Calculated properties

1. bare Co(0001) surface, surface Co atom (bonded to 9 Co, and to O of the adsorbate; 0.2 Å above the adsorbate-free surface's top heavy atom; one of 2 alike) beside intact adsorbed O3, coverage 1.19 × 10¹⁴ cm⁻²: r2SCAN ΔSCF on r2SCAN+rVV10 geometries (remark: its calibration, in a metal, may not carry over; at best metastable, as a reacted form is lower; about the mean of a spin-split line) BE(Co 2p3/2) relative to the Fermi edge with single-line experimental calibration 778.57 eV